Computed values

Q: What does TASK give for an interfacial O vacancy in the SiO$_2$/Si(001) model 2 (5.2 Å into the amorphous SiO2 from interface 1) (remark: one site in one model; a metastable level in HSE06; the same calculation in HSE06 missed its lab check)?
A: The Fermi energy relative to the Si VBM at which charge states +2 and +1 are equally stable is 0.07 eV.

Task: estimate the DFT (r2SCAN) result for the O interstitial near the amorphous Al$_2$O$_3$/bixbyite In$_2$O$_3$(001) interface (5.0 Å into the amorphous Al2O3 from interface 1, bonded to 2 Al + 1 O at charge 0, bonded to 3 Al at charge -2) (remark: one site in one model; its depth differs with its charge; the same calculation in HSE06 missed its lab check).
Answer: 0/-2 thermodynamic transition level with respect to the VBM of bixbyite In$_2$O$_3$ 1.33 eV

Q: What does PBEsol + defect scattering theory give for Zr on Si's site near Si on Co's site in cobalt silicide (CoSi$_2$) [Fm$\bar{3}$m, No. 225] (remark: not checked against measurements)?
A: The residual resistivity increase per at.% of defects, dilute limit is 18.9 μΩ cm per at.%.

Task: estimate the RPBE on rescaled r2SCAN geometries result for Br at a vacancy trap on the Ti sublattice of intermetallic TiAl [P4/mmm, No. 123] (remark: not checked against measurements; run without spin, though r2SCAN would give the crystal moments).
Answer: log₁₀(N$_{vac}$/N$_{host}$) for a trapped Br fraction of 0.5 at T = 100 °C -46.6, log₁₀(N$_{vac}$/N$_{host}$) for a trapped Br fraction of 0.5 at T = 400 °C -26.2 and log₁₀(N$_{vac}$/N$_{host}$) for a trapped Br fraction of 0.5 at T = 800 °C -16.8

Q: What does r2SCAN-D4/SMD//B3LYP-D4 give for the aqueous cleavage of the W-N bond of WO2(OH)-NHWO2OH (a cluster model of the oxidised surface of a nitride of W) by HF2⁻ (3 further explicit waters, etchant at 1 mol/L, a path on which the metal first binds the new group) (remark: this method missed its lab check; the metal has fewer neighbors than in many solids, so may react far more easily than its film; the metal may hold too few waters; ωB97M-V's barriers on metals are below measured ones; forms with a further bridge, which can be much lower, were left out)?
A: The Gibbs energy of activation at 25 °C taken as the largest increase from the reactants or any preceding minimum is 24.4 kJ/mol and the log10 of the Eyring rate constant per bond (s⁻¹) at 25 °C and 1 M etchant is 8.5.

Q: What does DFT (r2SCAN) give for an O atom (bonded to 1 Ga and 3 Zn; 3.10 Å from the defect) at an O vacancy holding two H (charge +2; as one H on metal and a hydroxyl; the missing O was bonded to 2 Ga and 1 Zn; nearest metals Ga at 1.8 Å, Ga at 1.9 Å, Zn at 3.2 Å, Ga at 3.4 Å and Ga at 3.5 Å) in amorphous Ga-Zn oxide (Ga:Zn = 2:1) (remark: not checked against measurements; a learned potential made the glass; without the cell's charged background, about 0.2 eV higher per unit of positive charge; with the core hole its sign may differ)?
A: The initial-state O 1s binding energy relative to the average for oxygen in the defect-free film is 0.45 eV and the initial-state O 1s core-level binding energy shift relative to the same atom in the defect-free structure is 0.04 eV.

Task: estimate the r2SCAN+rVV10 result for the band of the O-H stretch of weakly hydrogen-bonded OH bonded to three La (the higher in wavenumber of 2 such; one mode per cell) at the reacting site before the step O-H* + O-HfCl3* → (O)2HfCl2* + HCl (earlier: HfCl4 binds at O-H and loses Cl as HCl) on hydroxylated hexagonal La$_2$O$_3$(0001) surface with 10.0 OH/nm² (1.2 nm² cell) (remark: such values missed their lab check in r2SCAN+rVV10; one of several forms of this termination; rough for a hydrogen-bonded group).
Answer: anharmonic frequency (Morse estimate) 3564 1/cm

Q: What does r2SCAN ΔSCF on r2SCAN+rVV10 geometries give for a surface Co atom (bonded to 9 Co, and to Cl of the adsorbate; 0.1 Å above the adsorbate-free surface's top heavy atom; one of 6 alike) beside reacted AlMeCl2 (split into CH3Al (on Co) and 2 × Cl (on Co)) on clean (0001) surface of cobalt (coverage 1.19 per nm²) (remark: its lab check passed, but had no case like this; other products may be lower; about the mean of a spin-split line)?
A: The Co 2p3/2 CLS relative to the substrate component is -0.12 eV, the initial-state contribution to the Co 2p3/2 core-level shift relative to the substrate peak is -0.14 eV and the Co 2p3/2 final-state shift vs. the substrate line is 0.02 eV.

Task: estimate the r2SCAN ΔSCF on r2SCAN+rVV10 geometries result for a C atom (in C7H9O3Ru; bonded to 3 H and C) of the adsorbed product of the step O-Ru(EtCp)* + O3 → O-Ru(EtCpO3)* (earlier: Ru(EtCp)(dmpd) binds at O-H and loses dmpd as Hdmpd; dmpd = 2,4-dimethylpentadienyl) on α-cristobalite SiO2(101) with 4.9 single silanols per nm² (coverage 0.61 per nm²) (remark: its lab check passed, but had no case like this; the product may have lower forms).
Answer: binding energy E$_b$ of the carbon 1s level with respect to the vacuum level of the surface without adsorbates (calibrated to one measured line) 289.91 eV

Task: estimate the HSE06 ΔSCF on r2SCAN geometries result for the O atom (of those within 4 Å) whose 1s level changes most at an O vacancy holding one H (charge -1; with two electrons trapped on metals) in non-crystalline In-Zn oxide of metal composition In:Zn = 5:1 (remark: not checked against measurements; a learned potential made the glass; without the cell's charged background, about 0.2 eV higher per unit of positive charge; most sites may ionize in a larger cell; some sites aren't minima in HSE06; most sites are probably less stable than at charge +1).
Answer: mean O 1s core-level binding-energy shift over 13 sites (relative to the O mean in the defect-free film) -0.36 eV, O 1s chemical shift with respect to the average O 1s binding energy in the defect-free film, lowest of 13 sites -1.00 eV, shift in O 1s core-electron binding energy (ΔCEBE) from the O average of the film without defects, maximum of 13 sites 0.12 eV, site-averaged O 1s CLS in 3-fold indium coordination (4 sites, site BE minus mean O BE in the defect-free film) -0.50 eV and site-averaged O 1s CLS in 4-fold indium coordination (7 sites, site BE minus mean O BE in the defect-free film) -0.19 eV

Task: estimate the PBE0-D3(BJ)/SMD//B3LYP-D4 result for the reaction of H$_3$O⁺(aq) with the SiO$_2$ model cluster Si(OH)$_2$F-OSi(OH)$_3$ that hydrolyzes the Si–O bond (2 further explicit waters, etchant at 1 mol/L, associative path) (remark: this method missed its lab check; in ωB97M-V/SMD it lies below a neighboring minimum, so is no barrier from that side; probably too high, as the hydronium must stay beside the bond).
Answer: relative Gibbs energy of TS3 (Si-O scission and H transfer, 25 °C, separated reactants = 0) 77.7 kJ/mol

Task: estimate the DFT (r2SCAN) result for an O atom (bonded to 1 In and 3 Zn; 3.12 Å from the defect) at an O vacancy holding two H (charge +2; as one H on metal and a hydroxyl; the missing O was bonded to 2 In and 2 Zn; nearest metals Zn at 1.9 Å, In at 2.2 Å, In at 2.5 Å, Zn at 2.6 Å and Ga at 3.3 Å) in non-crystalline In–Ga–Zn oxide with [In]:[Ga]:[Zn] = 1:1:2 (remark: such values missed their lab check; a learned potential made the glass).
Answer: ¹⁷O quadrupole coupling constant (C_Q) -1.15 MHz and electric field gradient asymmetry parameter 0.35

Q: What does optB86b-vdW on r2SCAN geometries give for vacancy-mediated migration of Mn in Re [P6$_3$/mmc, No. 194] (on Re's site, paired with a vacancy of Re)?
A: The m_Mn, lowest-energy state is 1.76 Bohr magnetons.

Task: estimate the DD-RSH-CAM result for Ta on a lattice site in Ge (remark: an unsure finite-size correction; this method missed its lab check on levels).
Answer: ZPL position for electron capture by a center of charge 0 0.44 eV

Q: What does DFT (r2SCAN) give for the C-O interstitial pair in intermetallic RuAl [Pm$\bar{3}$m, No. 221] (CsCl type structure, 108-site supercell)?
A: The distance between the carbon and oxygen atoms in the most energetically favorable arrangement found is 4.21 Å.

Task: estimate the RPBE on r2SCAN geometries result for Cu migration by the vacancy mechanism in RhAl [Pm-3m] (on Rh's site, paired with a vacancy of Rh) (remark: the same calculation in r2SCAN missed its lab check; an upper bound).
Answer: Q at fixed vacancy concentration 3.06 eV

Q: What does r2SCAN-D4/SMD//B3LYP-D4 give for the reaction of H$_3$O⁺(aq) with the SiO$_2$ model cluster Si(OSiH$_3$)(OH)$_2$-OSiH$_3$ that hydrolyzes the Si–O bond (6 further explicit waters, etchant at 1 mol/L, associative path) (remark: this method missed its lab check; in ωB97M-V/SMD it lies below a neighboring minimum, so is no barrier from that side; probably too high, as the hydronium must stay beside the bond)?
A: The ΔG$_{TS1}$ relative to the sum of the isolated reactants (Si–O bond making, T = 25 °C) is 69.1 kJ/mol and the relative Gibbs energy of TS3 (Si-O scission and H transfer, 25 °C, separated reactants = 0) is 70.7 kJ/mol.

Q: What does DFT (r2SCAN) give for bulk AlN (P63mc) in which germanium occupies 2.78% of the aluminum positions (impurity density 1.3×10²¹ cm⁻³) (periodic array of neutral dopants, at the undoped r2SCAN lattice, no spin-orbit coupling) (remark: not checked against measurements)?
A: The calculated host E$_g$ without dopants is 4.882 eV and the calculated lowest unoccupied minus highest occupied band energy in the doped supercell over the k-point set is 0.425 eV.

Task: estimate the hybrid DFT (HSE06) result for Hf substituting for Si near the interface between HfO$_2$ and Si(001) (1.3 Å into the Si from interface 2, the lower (001) face of Si against HfO2, at a site bonded to 4 Si) (remark: one site in one model; its depth differs with its charge; this method missed its lab check).
Answer: isotropic hyperfine coupling constant A$_{iso}$ of the 177Hf nucleus with the most spin density, charge state +1 83.0 MHz

Q: What does r2SCAN with semicore states give for an O atom (bonded to 2 In and 2 Ga at 1.86 to 2.62 Å) in non-crystalline In–Ga–Zn oxide with [In]:[Ga]:[Zn] = 2:3:1 (defect-free, quenched sample 3) (remark: such values missed their lab check; a learned potential made the glass)?
A: The ¹⁷O quadrupole coupling constant (C_Q) is -2.91 MHz.

Q: What does DFT (r2SCAN) give for an As vacancy near the interface of HfO2 on GaAs(110) (0.9 Å into the GaAs from interface 1, the upper (110) face of GaAs against HfO2, at a site bonded to 3 Ga + 1 Hf, Fermi level at the VBM of GaAs, against grey As) (remark: one site in one model; not checked against measurements)?
A: The formation energy, charge state +3 is 2.73 eV and the formation energy, charge state +2 is 2.76 eV.

Task: estimate the r2SCAN+rVV10//rev-vdW-DF2 result for the forward step Ta(N(CH$_3$)$_2$)4(NH$_3$)* → Ta(N(CH$_3$)$_2$)4(NH$_2$)* + H* over ε-phase TaN(10$\bar{1}$1), N-terminated (remark: this method puts whole depositions too far uphill).
Answer: reaction energy with each species adsorbed separately -1.77 eV

Q: What does DFT (r2SCAN) give for Mn at an interstitial site in indium aluminum phosphide (InAlP$_2$) [P$\bar{4}$m2, No. 115]?
A: The shortest Mn–P bond length, q = +2 is 2.41 Å, the shortest Mn–P bond length, q = +1 is 2.40 Å and the shortest Mn–P bond length, q = 0 is 2.30 Å.

Task: estimate the PBE0-D3(BJ)/SMD//B3LYP-D4 result for the aqueous cleavage of the Si-O bond of Si(OH)3-OAl(OH)3⁻ (a cluster model of a silicate of Al) by HF with H3O⁺ (3 further explicit waters, etchant at 1 mol/L, its parts already together, associative path) (remark: this method missed its lab check; the metal has fewer neighbors than in many solids, so may react far more easily than its film; the metal may hold too few waters; forms with a further bridge, which can be much lower, were left out).
Answer: Gibbs energy of activation at 25 °C taken as the largest increase from the reactants or any preceding minimum 47.8 kJ/mol and log10 of the pseudo-first-order Eyring rate constant per bond in s⁻¹ at 25 °C and 1 mol/L preassociated etchant 4.4